Q: What does PBEsol on HSE06 geometries give for Li on Ga's site next to S on N's site in wurtzite GaN (P63mc) (charge +1, spin 1, about Cs symmetry)?
A: The net spin on all the Ga atoms is 0.02 electrons, the net spin on all the Li atoms is 0.04 electrons, the net spin on all the N atoms is 1.86 electrons and the net spin on all the S atoms is 0.09 electrons.